Computed values

Task: estimate the PBEsol result for the band of the antisymmetric C-H stretch of CH3 bonded to O (4 modes per cell) at the reacting site after the step O-H* + SiPh(OMe)3 → O-SiPh(OMe)2* + MeOH on amorphous SiO2 with 4.1 OH per nm² (1.5 nm² cell) (remark: one small patch, and a learned potential made the glass; the product may have lower forms).
Answer: mean length of the stretching bonds 1.103 Å

Task: estimate the HSE06 on r2SCAN geometries result for an In atom (bonded to 6 O at 2.07 to 2.56 Å) in low-density amorphous structure of InGaZnO4 at 4.75 grams per cubic centimetre (pristine, quenched model 3) (remark: such values missed their lab check, which had only other elements; a learned potential made the glass; the sign means little, as η is near 1).
Answer: quadrupole coupling C_Q of ¹¹⁵In -252 MHz